DFT results

## Cd3SSe2 (Cm)
PBEsol results
calculated band gap: 0.62 eV

## ordered Ba0.25Sr0.75F2 (Pm-3m)
PET-MAD-S 1.6 (machine-learned potential) results
shear modulus (Hill average): 34.51 GPa
Young's modulus (Hill average): 88.75 GPa
elastic constant C11: 117.0 GPa
elastic constant C12: 45.03 GPa
elastic constant C44: 33.56 GPa
Poisson's ratio (Hill average): 0.286

## Hf4CrCN4 (R3m), fixed Hf4TiCN4 cell
PBEsol results
mean distance to the nearest neighbour: 2.216 Å
mean distance from the Cr site to its 6 nearest neighbours: 2.136 Å

## La2FeCoO6 (P-1), uniaxial [100] strain of +3%
PBEsol results
largest spin moment on one atom: 3.548 μB
energy relative to the unstrained cell: 6.787 meV/atom
uniaxial stress, positive in tension: 6.594 GPa

## ordered Ge0.2Si0.8 (R-3m), uniaxial [1-100] strain of -0.75%
PET-MAD-S 1.6 (machine-learned potential) results
volume: 20.6 Å³/atom

## cubic Li3Bi (Fm-3m)
PBE results
hole mass (harmonic mean over directions): 0.214 m_e

## MoZrS4, sheet, on the lattice of MoReS4
PBE results
work function: 5.92 eV

## tin(II) telluride (SnTe) (P6_3/mmc)
GLLB-SC results
hole mass (harmonic mean over directions): 0.116 m_e
experimental value: SnTe (cubic, Fm-3m): hole mass = 0.09 m_e (second valence band)